crystal & case & method & chlorine-indium distance in the transition-state geometry, for the bond that forms [Å] & silicon-fluorine distance in the transition-state geometry, for the bond that forms [Å] & interatomic Si-Cl distance in the activated complex (bond cleaved by the reaction) [Å] & interatomic F-In distance in the activated complex (bond cleaved by the reaction) [Å] & lower bound for the TS imaginary mode (magnitude) [cm^-1] \\
\hline
F-terminated bixbyite In2O3(111) (3.4 F nm⁻²) & ligand transfer F* + SiCl3(CH3) → Cl* + SiFCl2(CH3), which hands Cl to a top In atom (originally bonded to 3 O and 3 F), cell area 1.78 nm² & r²SCAN+rVV10 & 3.83 & 1.90 & 2.22 & 2.35 & 61 \\